Computed values

intermetallic AlAgZn (space group P-6m2, hexagonal), using the MgAgZn cell parameters by r2SCAN -> lowest optical phonon at the zone centre (negative if imaginary) -31.16 cm⁻¹
B20 PtAl (space group P213), +2.25% shear strain between [110] and [001] by PBEsol -> lowest optical phonon at the zone centre (negative if imaginary) 98.26 cm⁻¹